According to rev-vdW-DF2, the band of the O-C stretch of CH3 bonded to O (one mode per cell) at the reacting site after the step O-H* + SiMe3(OMe) → O-SiMe2(OMe)* + CH4 on amorphous SiO2 surface model (OH coverage = 4.1 nm⁻²) (lateral cell size 1.5 nm²) (remark: one small patch, and a learned potential made the glass; the product may have lower forms) has a mean bond distance of the stretching bonds of 1.443 Å.